Simulation summary

At the r2SCAN+rVV10 on rev-vdW-DF2 geometries level, an ordered monolayer of the thiol C6HF5S (R-SH → RS* + ½ H2, R = pentafluorophenyl) on unmodified copper (111) (remark: not checked against measurements; without the metal adatoms that real thiolates bind; a small difference, which magnifies errors) shows a ΔE per added molecule (2.60 → 3.04 molecules/nm², ΔE < 0 favorable) of -2.0 eV and a ΔE per added molecule (3.04 → 3.64 molecules/nm², ΔE < 0 favorable) of -1.3 eV.